Simulation summary

1. CHCOH* on Ir(211): rev-vdW-DF2 shortest bond from adsorbate C to surface Ir 2.08 Å, C-H bond length within the adsorbate 1.10 Å, C-C bond length within the adsorbate 1.46 Å, C-O bond length within the adsorbate 1.36 Å, O-H bond length within the adsorbate 0.98 Å